Relaxed structures from a DFT study of these cases:
- an N vacancy with added F near the interface of pseudomorphic Al0.25Ga0.75N on GaN(0001)
- an N vacancy near the interface of pseudomorphic Al0.25Ga0.75N on GaN(0001)

They can include metastable forms and reference structures, such as a clean host or a free molecule. Learned potentials proposed many of the starting structures, and made any amorphous part.

A periodic cell (Al20FGa140N160, charge -1), relaxed in r2SCAN:
321
Lattice="12.7344 0 0 0 11.0283 0 0 0 25.7721" pbc="T T T"
N 0 1.842 0.722
N 3.183 1.838 0.671
N 6.367 1.84 0.713
N 9.551 1.838 0.671
N 1.589 4.596 0.72
N 4.777 4.594 0.72
N 7.957 4.594 0.72
N 11.145 4.596 0.72
N 0 7.353 0.672
N 3.183 7.355 0.718
N 6.367 7.352 0.67
N 9.551 7.355 0.718
N 1.593 10.108 0.719
N 4.773 10.108 0.713
N 7.961 10.108 0.713
N 11.141 10.108 0.719
Ga 1.597 0.922 1.338
Ga 4.771 0.922 1.335
Ga 7.963 0.922 1.335
Ga 11.137 0.922 1.338
Ga 3.183 3.67 1.338
Ga 9.551 3.67 1.338
Ga 1.586 6.438 1.34
Ga 4.78 6.437 1.337
Ga 7.953 6.437 1.337
Ga 11.147 6.438 1.34
Ga 0 9.185 1.34
Ga 3.185 9.191 1.349
Ga 6.367 9.185 1.333
Ga 9.549 9.191 1.349
Ga 0 3.678 1.353
Ga 6.367 3.674 1.35
N 1.593 0.92 3.295
N 4.773 0.92 3.292
N 7.96 0.92 3.292
N 11.14 0.92 3.295
N 0 3.677 3.304
N 3.183 3.674 3.295
N 6.367 3.676 3.302
N 9.551 3.674 3.295
N 1.589 6.435 3.296
N 4.777 6.435 3.294
N 7.957 6.435 3.294
N 11.144 6.435 3.296
N 0 9.188 3.296
N 3.183 9.191 3.301
N 6.367 9.189 3.292
N 9.55 9.191 3.301
Ga 0 1.837 3.931
Ga 3.184 1.838 3.934
Ga 6.367 1.837 3.93
Ga 9.55 1.838 3.934
Ga 1.592 4.596 3.932
Ga 4.774 4.596 3.93
Ga 7.96 4.596 3.93
Ga 11.141 4.596 3.932
Ga 0 7.353 3.936
Ga 3.184 7.352 3.93
Ga 6.367 7.353 3.932
Ga 9.55 7.352 3.93
Ga 1.591 10.11 3.931
Ga 4.776 10.11 3.929
Ga 7.957 10.11 3.929
Ga 11.143 10.11 3.931
N 0 1.839 5.885
N 3.183 1.839 5.886
N 6.367 1.838 5.883
N 9.551 1.838 5.886
N 1.591 4.596 5.886
N 4.775 4.596 5.884
N 7.959 4.596 5.884
N 11.142 4.596 5.886
N 0 7.352 5.887
N 3.183 7.352 5.884
N 6.367 7.353 5.884
N 9.551 7.352 5.884
N 1.591 10.11 5.885
N 4.775 10.11 5.883
N 7.959 10.11 5.883
N 11.143 10.11 5.885
Ga 1.591 0.919 6.523
Ga 4.775 0.919 6.522
Ga 7.958 0.919 6.522
Ga 11.143 0.919 6.523
Ga 0 3.676 6.525
Ga 3.183 3.677 6.523
Ga 6.367 3.677 6.522
Ga 9.551 3.677 6.523
Ga 1.592 6.433 6.524
Ga 4.775 6.434 6.521
Ga 7.959 6.433 6.521
Ga 11.142 6.433 6.524
Ga 0 9.191 6.523
Ga 3.183 9.191 6.522
Ga 6.367 9.191 6.521
Ga 9.55 9.191 6.522
N 1.59 0.92 8.473
N 4.774 0.92 8.472
N 7.959 0.92 8.472
N 11.143 0.92 8.473
N -0.001 3.676 8.479
N 3.182 3.677 8.473
N 6.367 3.678 8.475
N 9.551 3.677 8.473
N 1.591 6.432 8.475
N 4.775 6.434 8.471
N 7.959 6.434 8.471
N 11.143 6.432 8.475
N 0 9.189 8.473
N 3.182 9.19 8.475
N 6.367 9.19 8.471
N 9.552 9.19 8.475
Ga 0 1.837 9.119
Ga 3.183 1.839 9.113
Ga 6.367 1.838 9.114
Ga 9.551 1.839 9.113
Ga 1.592 4.595 9.119
Ga 4.773 4.597 9.114
Ga 7.961 4.597 9.114
Ga 11.141 4.595 9.119
Ga 3.183 7.35 9.114
Ga 9.551 7.35 9.114
Ga 0 7.352 9.116
Ga 6.367 7.352 9.112
Ga 1.589 10.111 9.114
Ga 4.776 10.11 9.113
Ga 7.958 10.11 9.113
Ga 11.145 10.111 9.114
N 0 1.835 11.07
N 3.181 1.84 11.059
N 6.367 1.839 11.061
N 9.553 1.84 11.059
N 1.593 4.595 11.07
N 4.769 4.6 11.062
N 7.965 4.6 11.062
N 11.141 4.595 11.07
N 3.182 7.346 11.062
N 9.552 7.346 11.062
N 0 7.352 11.064
N 6.367 7.35 11.057
N 1.585 10.113 11.062
N 4.775 10.11 11.061
N 7.958 10.11 11.061
N 11.148 10.113 11.062
Ga 1.594 0.92 11.714
Ga 4.773 0.921 11.708
Ga 7.96 0.921 11.708
Ga 11.14 0.92 11.714
Ga 0 3.675 11.706
Ga 3.184 3.674 11.715
Ga 6.367 3.683 11.691
Ga 9.549 3.674 11.715
Ga 1.59 6.433 11.715
Ga 4.777 6.436 11.713
Ga 7.957 6.436 11.713
Ga 11.144 6.433 11.715
Ga 0 9.189 11.713
Ga 3.178 9.188 11.69
Ga 6.367 9.188 11.707
Ga 9.556 9.188 11.69
N -0.001 3.673 13.648
N 6.367 3.697 13.622
N 3.167 9.182 13.621
N 9.566 9.181 13.621
N 1.623 0.937 13.669
N 4.742 0.939 13.652
N 7.992 0.939 13.652
N 11.111 0.936 13.669
N 3.184 3.641 13.669
N 9.549 3.641 13.669
N 1.558 6.447 13.669
N 11.175 6.447 13.669
N 4.804 6.456 13.667
N 7.929 6.456 13.667
N 0 9.152 13.667
N 6.367 9.154 13.652
Ga 0 1.835 14.296
Al 3.189 1.836 14.282
Al 9.545 1.836 14.282
Ga 6.367 1.856 14.273
Ga 1.592 4.591 14.295
Ga 4.777 4.6 14.293
Ga 7.956 4.599 14.293
Ga 11.142 4.592 14.295
Al 0 7.351 14.278
Ga 3.181 7.355 14.291
Al 6.367 7.36 14.281
Ga 9.552 7.354 14.291
Ga 1.592 10.107 14.291
Ga 4.762 10.102 14.273
Ga 7.972 10.102 14.273
Ga 11.141 10.107 14.291
N 3.177 1.842 16.169
N 9.557 1.842 16.169
N 0 1.873 16.249
N 6.367 1.958 16.181
N 1.557 4.573 16.248
N 4.796 4.594 16.246
N 7.938 4.594 16.246
N 11.177 4.573 16.248
N 6.367 7.348 16.17
N 0 7.35 16.171
N 3.17 7.376 16.245
N 9.564 7.376 16.245
N 1.607 10.092 16.245
N 4.672 10.05 16.18
N 8.062 10.05 16.18
N 11.126 10.091 16.245
Al 6.367 3.696 16.835
Al 3.167 9.183 16.835
Al 9.566 9.183 16.835
Ga 1.603 0.924 16.855
Ga 4.787 0.913 16.863
Ga 7.947 0.913 16.863
Ga 11.131 0.923 16.855
Al 0 3.672 16.851
Ga 3.185 3.664 16.855
Ga 9.549 3.664 16.855
Ga 1.582 6.43 16.853
Ga 4.781 6.447 16.857
Ga 7.953 6.447 16.857
Ga 11.152 6.431 16.853
Ga 0 9.183 16.854
Ga 6.367 9.204 16.863
F 6.367 0 17.618
N -0.001 3.682 18.746
N 6.367 3.673 18.737
N 3.181 9.19 18.736
N 9.552 9.19 18.736
N 1.608 0.942 18.816
N 11.126 0.942 18.816
N 3.163 3.65 18.816
N 9.571 3.65 18.816
N 4.8 6.43 18.818
N 7.934 6.43 18.818
N 1.555 6.461 18.813
N 11.179 6.461 18.813
N -0.001 9.157 18.814
N 4.656 0.987 18.881
N 8.078 0.987 18.881
N 6.367 9.05 18.881
Ga 0 1.848 19.418
Ga 6.367 1.826 19.404
Al 3.141 1.861 19.446
Al 9.593 1.861 19.446
Ga 1.58 4.606 19.416
Ga 4.775 4.574 19.413
Ga 7.958 4.573 19.413
Ga 11.153 4.606 19.416
Al 6.367 7.299 19.445
Al 0 7.362 19.413
Ga 3.189 7.362 19.411
Ga 9.544 7.362 19.411
Ga 1.602 10.11 19.411
Ga 4.783 10.113 19.404
Ga 7.95 10.113 19.404
Ga 11.131 10.11 19.411
N 3.161 1.85 21.336
N 9.573 1.85 21.336
N 6.367 7.324 21.336
N 0 7.357 21.306
N 0 1.881 21.382
N 6.367 1.876 21.381
N 1.555 4.584 21.38
N 4.804 4.568 21.379
N 7.929 4.568 21.379
N 11.179 4.584 21.38
N 3.184 7.39 21.377
N 9.55 7.39 21.377
N 1.624 10.093 21.377
N 4.74 10.088 21.38
N 7.993 10.088 21.38
N 11.109 10.092 21.377
Ga 1.591 0.922 21.987
Ga 4.764 0.925 21.962
Ga 7.97 0.925 21.962
Ga 11.143 0.922 21.987
Al 0 3.68 21.981
Ga 3.177 3.675 21.987
Al 6.367 3.67 21.977
Ga 9.556 3.675 21.987
Ga 1.584 6.443 21.975
Ga 4.776 6.427 21.983
Ga 7.958 6.427 21.983
Ga 11.149 6.443 21.975
Ga 0 9.187 21.973
Al 3.186 9.192 21.974
Ga 6.367 9.175 21.961
Al 9.548 9.192 21.974
N 1.623 0.938 23.945
N 4.738 0.94 23.933
N 7.996 0.94 23.933
N 11.111 0.938 23.945
N 3.181 3.64 23.945
N 9.553 3.64 23.945
N -0.001 3.677 23.877
N 6.367 3.678 23.875
N 1.555 6.455 23.937
N 4.806 6.451 23.943
N 7.928 6.45 23.943
N 11.178 6.455 23.937
N 6.367 9.148 23.932
N 0 9.15 23.935
N 3.181 9.19 23.872
N 9.552 9.19 23.873
Ga 0 1.844 24.54
Al 3.184 1.838 24.542
Ga 6.367 1.84 24.526
Al 9.55 1.838 24.542
Ga 1.587 4.596 24.537
Ga 4.779 4.592 24.538
Ga 7.954 4.592 24.538
Ga 11.147 4.596 24.537
Al 0 7.354 24.543
Ga 3.182 7.357 24.535
Al 6.367 7.352 24.539
Ga 9.551 7.357 24.535
Ga 1.595 10.106 24.535
Ga 4.773 10.108 24.525
Ga 7.961 10.108 24.525
Ga 11.139 10.106 24.535

A periodic cell (Al20FGa140N160, charge +4, net moment 1 μB), relaxed in r2SCAN:
321
Lattice="12.7344 0 0 0 11.0283 0 0 0 25.7721" pbc="T T T"
N 0.001 1.835 0.716
N 3.185 1.834 0.674
N 6.37 1.835 0.716
N 9.549 1.832 0.666
N 1.592 4.59 0.715
N 4.777 4.589 0.724
N 7.96 4.589 0.722
N 11.147 4.588 0.722
N 0.002 7.349 0.674
N 6.37 7.341 0.693
N 9.553 7.342 0.738
N 3.186 7.351 0.72
N 1.595 10.104 0.719
N 4.772 10.107 0.735
N 7.962 10.108 0.692
N 11.147 10.107 0.731
Ga 7.966 0.916 1.349
Ga 1.588 6.431 1.349
Ga 6.372 9.181 1.349
Ga 1.598 0.918 1.35
Ga 4.769 0.922 1.357
Ga 11.14 0.922 1.354
Ga 0.005 3.671 1.361
Ga 3.182 3.666 1.351
Ga 6.369 3.673 1.365
Ga 9.553 3.665 1.352
Ga 4.777 6.43 1.359
Ga 7.956 6.426 1.367
Ga 11.157 6.429 1.358
Ga 0.006 9.178 1.356
Ga 3.181 9.184 1.369
Ga 9.552 9.188 1.357
N 1.594 0.918 3.299
N 4.775 0.919 3.302
N 7.961 0.916 3.296
N 11.14 0.919 3.3
N 0.001 3.673 3.306
N 3.184 3.671 3.3
N 6.368 3.672 3.308
N 9.551 3.67 3.3
N 1.591 6.431 3.298
N 4.777 6.431 3.305
N 7.958 6.429 3.31
N 11.146 6.43 3.304
N 0.001 9.185 3.303
N 3.184 9.188 3.311
N 6.37 9.187 3.297
N 9.549 9.189 3.303
Ga -0.001 1.835 3.94
Ga 3.182 1.836 3.944
Ga 6.367 1.834 3.942
Ga 9.549 1.835 3.944
Ga 1.591 4.594 3.938
Ga 4.773 4.592 3.941
Ga 7.959 4.59 3.945
Ga 11.141 4.591 3.94
Ga 0.001 7.349 3.944
Ga 3.181 7.348 3.942
Ga 6.365 7.351 3.945
Ga 9.551 7.35 3.941
Ga 1.59 10.108 3.941
Ga 4.777 10.108 3.94
Ga 7.958 10.107 3.942
Ga 11.141 10.108 3.938
N 0.001 1.836 5.89
N 3.187 1.836 5.892
N 6.371 1.835 5.892
N 9.552 1.835 5.893
N 1.594 4.594 5.888
N 4.778 4.593 5.891
N 7.962 4.593 5.894
N 11.144 4.593 5.89
N 0.003 7.35 5.892
N 3.186 7.35 5.891
N 6.369 7.353 5.893
N 9.553 7.352 5.891
N 1.594 10.108 5.89
N 4.779 10.108 5.891
N 7.961 10.109 5.892
N 11.144 10.108 5.89
Ga 1.596 0.917 6.527
Ga 4.781 0.917 6.53
Ga 7.963 0.917 6.533
Ga 11.147 0.917 6.529
Ga 0.005 3.674 6.526
Ga 3.188 3.675 6.527
Ga 6.371 3.673 6.53
Ga 9.556 3.673 6.53
Ga 1.597 6.431 6.528
Ga 4.78 6.431 6.528
Ga 7.964 6.432 6.528
Ga 11.147 6.431 6.527
Ga 0.004 9.189 6.527
Ga 3.188 9.189 6.527
Ga 6.373 9.19 6.531
Ga 9.555 9.189 6.53
N 1.593 0.919 8.476
N 4.778 0.92 8.482
N 7.96 0.918 8.486
N 11.143 0.919 8.481
N 0.002 3.677 8.477
N 3.184 3.677 8.476
N 6.368 3.674 8.484
N 9.553 3.675 8.481
N 1.593 6.433 8.476
N 4.777 6.434 8.478
N 7.961 6.434 8.479
N 11.144 6.434 8.477
N 0.001 9.191 8.476
N 3.185 9.191 8.479
N 6.37 9.192 8.484
N 9.55 9.191 8.485
Ga 0.002 1.839 9.11
Ga 3.181 1.84 9.108
Ga 6.367 1.837 9.118
Ga 9.55 1.838 9.116
Ga 1.592 4.597 9.112
Ga 4.771 4.597 9.111
Ga 7.96 4.597 9.11
Ga 11.144 4.597 9.11
Ga 0.001 7.353 9.109
Ga 3.182 7.351 9.111
Ga 6.366 7.352 9.11
Ga 9.552 7.351 9.112
Ga 1.59 10.111 9.11
Ga 4.775 10.11 9.113
Ga 7.958 10.111 9.12
Ga 11.145 10.109 9.112
N 0.005 1.839 11.064
N 3.183 1.841 11.06
N 6.371 1.837 11.083
N 9.551 1.839 11.077
N 1.596 4.598 11.066
N 4.772 4.598 11.065
N 7.963 4.6 11.065
N 11.145 4.599 11.064
N 0.004 7.354 11.059
N 3.183 7.351 11.065
N 6.367 7.353 11.065
N 9.554 7.351 11.069
N 1.591 10.114 11.064
N 4.778 10.111 11.07
N 7.959 10.114 11.087
N 11.148 10.11 11.069
Ga 1.595 0.921 11.696
Ga 4.767 0.921 11.687
Ga 7.964 0.923 11.704
Ga 11.153 0.92 11.688
Ga 0.005 3.678 11.686
Ga 3.183 3.677 11.697
Ga 6.367 3.688 11.678
Ga 9.556 3.686 11.689
Ga 1.592 6.434 11.698
Ga 4.773 6.435 11.694
Ga 7.96 6.436 11.692
Ga 11.152 6.435 11.694
Ga 0.007 9.187 11.694
Ga 3.18 9.189 11.683
Ga 6.363 9.186 11.693
Ga 9.56 9.188 11.684
N 0.005 3.679 13.637
N 6.366 3.693 13.634
N 3.18 9.191 13.633
N 9.56 9.188 13.649
N 1.625 0.938 13.661
N 4.734 0.939 13.656
N 7.993 0.94 13.72
N 11.127 0.939 13.652
N 3.183 3.643 13.662
N 9.557 3.657 13.654
N 1.563 6.453 13.661
N 4.801 6.453 13.658
N 7.931 6.452 13.657
N 11.182 6.454 13.658
N 0.006 9.156 13.657
N 6.362 9.153 13.673
Ga 6.328 1.866 14.217
Al 9.595 1.865 14.214
Al 6.364 7.337 14.242
Ga 4.758 10.113 14.249
Ga 7.961 10.077 14.222
Ga 0.012 1.845 14.264
Al 3.174 1.845 14.254
Ga 1.593 4.601 14.268
Ga 4.765 4.604 14.263
Ga 7.963 4.602 14.26
Ga 11.157 4.604 14.262
Ga 9.559 7.337 14.255
Al 0.007 7.356 14.255
Ga 3.179 7.355 14.265
Ga 1.592 10.112 14.265
Ga 11.162 10.115 14.253
N 9.588 1.864 16.137
N 6.367 7.336 16.143
N 3.185 1.841 16.158
N 0.005 1.878 16.23
N 6.351 1.889 16.228
N 1.564 4.582 16.232
N 4.803 4.578 16.23
N 7.931 4.582 16.23
N 11.183 4.582 16.227
N 0.006 7.359 16.155
N 3.183 7.394 16.23
N 9.556 7.377 16.219
N 1.623 10.096 16.231
N 4.728 10.102 16.219
N 11.129 10.102 16.218
N 7.989 10.087 16.297
Ga 7.971 0.955 16.424
Ga 1.596 0.922 16.821
Ga 4.753 0.922 16.809
Ga 11.163 0.919 16.817
Al 0.009 3.68 16.823
Ga 3.178 3.674 16.825
Al 6.366 3.701 16.809
Ga 9.562 3.704 16.814
Ga 1.588 6.438 16.828
Ga 4.766 6.434 16.815
Ga 7.958 6.44 16.822
Ga 11.165 6.437 16.819
Ga 0.013 9.183 16.828
Al 3.17 9.191 16.824
Ga 6.305 9.152 16.756
Al 9.607 9.166 16.77
F 8.155 1.124 18.714
N 0.005 3.673 18.721
N 6.367 3.715 18.714
N 6.316 9.129 18.743
N 3.185 9.2 18.725
N 9.606 9.168 18.682
N 1.618 0.932 18.785
N 4.738 0.932 18.789
N 11.11 0.935 18.788
N 3.184 3.633 18.793
N 9.559 3.676 18.78
N 1.561 6.455 18.792
N 4.794 6.465 18.779
N 7.928 6.467 18.795
N 11.191 6.461 18.783
N -0.001 9.158 18.794
Ga 7.961 9.927 19.033
Al 3.139 1.841 19.401
Ga 0.021 1.851 19.402
Al 9.7 1.95 19.42
Ga 1.585 4.599 19.401
Ga 4.736 4.638 19.397
Ga 7.964 4.614 19.413
Ga 11.182 4.616 19.393
Al 6.349 7.317 19.398
Ga 9.576 7.315 19.407
Al 0.012 7.359 19.399
Ga 3.169 7.368 19.401
Ga 1.593 10.107 19.399
Ga 4.747 10.102 19.416
Ga 11.163 10.112 19.415
Ga 6.089 2.034 19.49
N 7.931 10.673 20.826
N 3.184 1.826 21.287
N 9.593 1.917 21.272
N 4.777 4.582 21.349
N 11.208 4.574 21.348
N 6.338 7.29 21.286
N 0.011 7.357 21.29
N 12.732 1.864 21.357
N 6.306 1.967 21.366
N 1.561 4.571 21.357
N 7.926 4.581 21.365
N 9.59 7.319 21.362
N 3.177 7.397 21.359
N 1.622 10.096 21.355
N 4.742 10.085 21.369
N 11.101 10.082 21.368
N 7.989 9.65 21.59
Ga 1.593 0.918 21.982
Ga 4.74 0.914 22.012
Ga 11.147 0.918 21.994
Ga 7.965 1.256 22.001
Al 0.015 3.663 21.976
Ga 3.168 3.657 21.979
Ga 9.587 3.745 21.992
Al 6.335 3.763 22.004
Ga 1.587 6.429 21.977
Ga 4.731 6.408 21.989
Ga 7.956 6.431 21.993
Ga 11.204 6.401 21.988
Ga 0.028 9.178 21.982
Al 3.151 9.188 21.982
Ga 6.158 9.009 22.092
Al 9.739 9.024 22.085
N 1.627 0.934 23.928
N 4.741 0.933 23.94
N 7.993 0.943 23.882
N 11.107 0.933 23.93
N 3.184 3.629 23.926
N 9.553 3.638 23.928
N 0.003 3.668 23.862
N 6.365 3.681 23.874
N 1.559 6.449 23.927
N 4.806 6.446 23.933
N 11.186 6.442 23.934
N 7.925 6.452 23.936
N 0.004 9.146 23.929
N 3.184 9.188 23.866
N 9.584 9.162 23.918
N 6.341 9.127 23.98
Ga 0.006 1.842 24.546
Ga 1.588 4.59 24.542
Ga 3.178 7.353 24.549
Ga 1.597 10.105 24.549
Ga 7.969 10.093 24.52
Al 3.176 1.838 24.557
Ga 6.354 1.848 24.556
Al 9.563 1.84 24.555
Ga 4.766 4.588 24.558
Ga 7.958 4.59 24.557
Ga 11.161 4.584 24.555
Al 0.008 7.347 24.556
Al 6.363 7.32 24.588
Ga 9.56 7.32 24.581
Ga 4.747 10.108 24.579
Ga 11.165 10.11 24.573

A periodic cell (Al20FGa140N160, charge +2, net moment 1 μB), relaxed in r2SCAN:
321
Lattice="12.7344 0 0 0 11.0283 0 0 0 25.7721" pbc="T T T"
N 0 1.838 0.716
N 3.184 1.837 0.673
N 6.368 1.84 0.718
N 9.551 1.838 0.669
N 1.591 4.593 0.716
N 4.775 4.593 0.726
N 7.959 4.594 0.724
N 11.147 4.592 0.725
N 6.368 7.347 0.684
N 9.552 7.349 0.728
N 0.003 7.353 0.675
N 3.184 7.355 0.721
N 1.594 10.107 0.717
N 4.772 10.109 0.725
N 7.962 10.112 0.688
N 11.144 10.11 0.721
Ga 7.966 0.919 1.347
Ga 6.371 9.186 1.346
Ga 1.597 0.92 1.351
Ga 4.768 0.923 1.356
Ga 11.139 0.923 1.353
Ga 0.004 3.673 1.365
Ga 3.181 3.668 1.355
Ga 6.367 3.678 1.368
Ga 9.553 3.67 1.355
Ga 1.587 6.435 1.353
Ga 4.777 6.436 1.359
Ga 7.955 6.434 1.363
Ga 11.154 6.435 1.357
Ga 0.003 9.183 1.354
Ga 3.182 9.189 1.367
Ga 9.55 9.192 1.355
N 1.594 0.92 3.299
N 4.775 0.921 3.301
N 7.962 0.918 3.294
N 11.141 0.921 3.299
N 0.002 3.675 3.307
N 3.184 3.673 3.301
N 6.369 3.675 3.309
N 9.552 3.673 3.301
N 1.591 6.433 3.3
N 4.778 6.434 3.304
N 7.958 6.433 3.306
N 11.146 6.434 3.302
N 0.001 9.188 3.301
N 3.185 9.19 3.309
N 6.371 9.19 3.294
N 9.55 9.191 3.3
Ga 0.001 1.836 3.94
Ga 3.184 1.838 3.944
Ga 6.369 1.836 3.94
Ga 9.551 1.837 3.943
Ga 1.594 4.595 3.94
Ga 4.775 4.595 3.941
Ga 7.961 4.594 3.943
Ga 11.144 4.595 3.94
Ga 0.002 7.352 3.944
Ga 3.184 7.351 3.942
Ga 6.368 7.354 3.943
Ga 9.553 7.353 3.939
Ga 1.592 10.11 3.94
Ga 4.779 10.109 3.939
Ga 7.96 10.11 3.94
Ga 11.143 10.11 3.937
N 0.001 1.837 5.891
N 3.186 1.838 5.893
N 6.37 1.837 5.892
N 9.551 1.837 5.893
N 1.594 4.595 5.891
N 4.777 4.595 5.892
N 7.961 4.595 5.894
N 11.144 4.595 5.891
N 0.002 7.353 5.893
N 3.185 7.352 5.892
N 6.369 7.354 5.893
N 9.553 7.354 5.89
N 1.593 10.11 5.891
N 4.779 10.11 5.891
N 7.96 10.11 5.891
N 11.143 10.11 5.889
Ga 1.593 0.919 6.524
Ga 4.778 0.919 6.526
Ga 7.96 0.919 6.527
Ga 11.144 0.919 6.525
Ga 0.002 3.676 6.524
Ga 3.185 3.677 6.524
Ga 6.369 3.675 6.526
Ga 9.553 3.676 6.526
Ga 1.594 6.433 6.525
Ga 4.777 6.434 6.524
Ga 7.961 6.434 6.524
Ga 11.144 6.434 6.523
Ga 0.001 9.191 6.523
Ga 3.185 9.191 6.524
Ga 6.369 9.192 6.526
Ga 9.552 9.191 6.526
N 1.594 0.919 8.478
N 4.778 0.92 8.482
N 7.961 0.919 8.484
N 11.144 0.92 8.481
N 0.003 3.677 8.48
N 3.185 3.677 8.478
N 6.369 3.675 8.484
N 9.553 3.676 8.481
N 1.594 6.434 8.478
N 4.777 6.434 8.479
N 7.961 6.434 8.479
N 11.144 6.434 8.478
N 0.002 9.191 8.478
N 3.185 9.191 8.48
N 6.37 9.192 8.482
N 9.551 9.192 8.484
Ga 0.004 1.838 9.106
Ga 3.184 1.84 9.104
Ga 6.37 1.837 9.112
Ga 9.553 1.839 9.109
Ga 1.595 4.597 9.108
Ga 4.775 4.597 9.107
Ga 7.962 4.597 9.105
Ga 11.146 4.597 9.106
Ga 0.003 7.353 9.104
Ga 3.185 7.352 9.107
Ga 6.369 7.352 9.105
Ga 9.554 7.351 9.107
Ga 1.593 10.111 9.107
Ga 4.777 10.11 9.108
Ga 7.96 10.111 9.113
Ga 11.147 10.11 9.107
N 0.005 1.838 11.066
N 3.184 1.84 11.062
N 6.371 1.836 11.079
N 9.553 1.839 11.073
N 1.597 4.598 11.067
N 4.773 4.598 11.067
N 7.964 4.599 11.065
N 11.146 4.598 11.066
N 0.004 7.354 11.061
N 3.185 7.351 11.066
N 6.368 7.353 11.064
N 9.554 7.35 11.068
N 1.592 10.113 11.066
N 4.779 10.111 11.07
N 7.959 10.113 11.081
N 11.148 10.11 11.068
Ga 1.596 0.92 11.695
Ga 4.769 0.92 11.688
Ga 7.964 0.922 11.699
Ga 11.151 0.92 11.688
Ga 0.005 3.677 11.683
Ga 3.184 3.676 11.695
Ga 6.368 3.684 11.678
Ga 9.556 3.683 11.688
Ga 1.592 6.434 11.695
Ga 4.775 6.435 11.693
Ga 7.96 6.435 11.691
Ga 11.151 6.435 11.692
Ga 0.005 9.188 11.693
Ga 3.182 9.189 11.682
Ga 6.364 9.186 11.691
Ga 9.558 9.188 11.681
N 0.006 3.677 13.637
N 6.368 3.688 13.636
N 3.182 9.19 13.636
N 9.558 9.187 13.644
N 1.626 0.936 13.663
N 4.739 0.937 13.659
N 7.994 0.94 13.701
N 11.124 0.937 13.655
N 3.184 3.64 13.663
N 9.557 3.654 13.656
N 1.563 6.452 13.662
N 4.803 6.451 13.659
N 7.931 6.451 13.657
N 11.181 6.454 13.659
N 0.005 9.155 13.659
N 6.364 9.151 13.668
Ga 6.34 1.858 14.227
Al 9.585 1.859 14.221
Al 6.366 7.34 14.246
Ga 7.961 10.083 14.233
Ga 0.01 1.842 14.265
Al 3.178 1.841 14.256
Ga 1.595 4.599 14.268
Ga 4.769 4.6 14.264
Ga 7.964 4.6 14.263
Ga 11.156 4.602 14.262
Ga 9.558 7.34 14.258
Al 0.007 7.355 14.255
Ga 3.182 7.354 14.266
Ga 1.593 10.11 14.268
Ga 4.765 10.11 14.256
Ga 11.156 10.112 14.258
N 9.581 1.861 16.141
N 6.368 7.338 16.145
N 3.187 1.837 16.16
N 0.004 1.875 16.232
N 6.357 1.884 16.231
N 1.566 4.579 16.233
N 4.805 4.575 16.229
N 7.932 4.58 16.233
N 11.185 4.58 16.226
N 0.007 7.358 16.155
N 3.184 7.392 16.231
N 9.555 7.378 16.221
N 1.623 10.093 16.232
N 4.735 10.097 16.224
N 11.121 10.098 16.223
N 7.989 10.087 16.262
Ga 7.973 0.943 16.503
Ga 1.598 0.919 16.826
Ga 4.76 0.917 16.817
Ga 11.156 0.918 16.823
Al 0.009 3.677 16.825
Ga 3.181 3.67 16.829
Al 6.367 3.697 16.818
Ga 9.564 3.702 16.822
Ga 1.588 6.437 16.831
Ga 4.77 6.433 16.819
Ga 7.957 6.44 16.828
Ga 11.164 6.438 16.821
Ga 0.008 9.183 16.832
Al 3.175 9.189 16.828
Ga 6.328 9.159 16.784
Al 9.586 9.173 16.791
F 8.118 1.318 18.669
N 0.01 3.667 18.722
N 6.363 3.713 18.719
N 6.291 9.082 18.744
N 9.611 9.137 18.683
N 3.183 9.197 18.727
N 1.619 0.928 18.788
N 4.749 0.929 18.793
N 11.096 0.938 18.791
N 3.182 3.624 18.794
N 9.575 3.695 18.784
N 4.781 6.443 18.779
N 1.561 6.451 18.793
N 7.928 6.461 18.799
N 11.207 6.451 18.78
N 12.731 9.159 18.796
Ga 7.954 9.714 19.297
Ga 0.015 1.844 19.405
Al 3.149 1.832 19.404
Al 9.679 1.96 19.427
Ga 1.588 4.593 19.404
Ga 4.737 4.62 19.405
Ga 7.965 4.609 19.415
Ga 11.192 4.615 19.402
Al 6.331 7.289 19.408
Ga 9.592 7.295 19.417
Al 0.014 7.359 19.402
Ga 3.171 7.364 19.403
Ga 1.593 10.103 19.404
Ga 4.759 10.093 19.418
Ga 11.144 10.107 19.415
Ga 6.138 2.007 19.489
N 7.912 10.815 20.833
N 3.182 1.821 21.289
N 9.6 1.945 21.28
N 6.32 7.26 21.294
N 0.013 7.359 21.291
N 7.987 9.521 21.304
N 12.733 1.86 21.359
N 6.293 1.995 21.373
N 1.561 4.569 21.36
N 4.766 4.584 21.357
N 7.926 4.579 21.367
N 11.219 4.577 21.355
N 9.606 7.29 21.369
N 3.173 7.398 21.36
N 1.622 10.092 21.358
N 4.755 10.081 21.37
N 11.086 10.08 21.366
Ga 1.593 0.914 21.982
Ga 4.753 0.915 22.004
Ga 11.133 0.92 21.987
Ga 7.96 1.252 22.015
Al 0.016 3.66 21.979
Ga 3.169 3.652 21.982
Al 6.33 3.769 22.005
Ga 9.59 3.753 21.995
Ga 1.586 6.432 21.978
Ga 4.727 6.41 21.997
Ga 7.955 6.429 21.986
Ga 11.208 6.403 21.997
Ga 6.241 9.027 22.046
Al 9.658 9.039 22.034
Ga 0.011 9.181 21.98
Al 3.165 9.189 21.981
N 1.627 0.936 23.928
N 4.742 0.937 23.937
N 11.104 0.937 23.928
N 7.992 0.956 23.902
N 3.182 3.63 23.93
N 9.555 3.647 23.934
N 0.003 3.669 23.865
N 6.364 3.69 23.879
N 4.801 6.449 23.941
N 11.19 6.446 23.942
N 1.559 6.45 23.928
N 7.924 6.456 23.934
N 0.002 9.149 23.927
N 3.183 9.19 23.866
N 9.571 9.172 23.887
N 6.35 9.135 23.954
Ga 0.003 1.841 24.546
Ga 1.588 4.591 24.545
Ga 1.596 10.106 24.547
Ga 7.967 10.098 24.511
Al 3.177 1.837 24.557
Al 9.563 1.848 24.558
Ga 6.353 1.855 24.558
Ga 4.765 4.593 24.562
Ga 7.957 4.597 24.558
Ga 11.162 4.589 24.559
Al 6.363 7.332 24.576
Ga 9.559 7.335 24.567
Al 0.007 7.351 24.558
Ga 3.177 7.357 24.552
Ga 4.758 10.107 24.564
Ga 11.151 10.108 24.556
